At the WC level, BaPd5Ga2 (100) in Immm (film thickness 9.9 Å) shows a density of states within about 0.2 eV of the Fermi level of 0.326 states/eV per atom.
At the HSE06 level, SrCuIn3 (100) in I4mm (film thickness 4.5 Å) shows a density of states within about 0.2 eV of the Fermi level of 0.680 states/eV per atom.
At the HSE06 level, Ti2Zn5Si (100) in Pbam (film thickness 5.5 Å) shows a density of states within about 0.2 eV of the Fermi level of 0.445 states/eV per atom.
According to optB88-vdW, Ta5W3 (110) in P4/mmm (film thickness 4.6 Å) (remark: doubtful) has a density of states within about 0.2 eV of the Fermi level of 1.087 states/eV per atom.